Simulation summary

At the r²SCAN+rVV10 level, the band of the skeletal bend at C bonded to three C and Hf (mixed with the skeletal bend at CH bonded to two C and Hf; the higher in wavenumber of 2 such; 3 modes per cell) at the reacting site after the step N-H* + Hf(MeCp)2Me(OMe) → N-Hf(MeCp)2(OMe)* + CH4 on β-Si3N4(0001) with surface densities of 6.0 nm⁻² for NH2 and 6.0 nm⁻² for NH (1.5 nm² cell) (remark: such values missed their lab check in r2SCAN+rVV10; the product may have lower forms) shows an intensity-weighted band centre (harmonic) of 637 cm⁻¹ and a harmonic band position after H → D exchange of 567 cm⁻¹.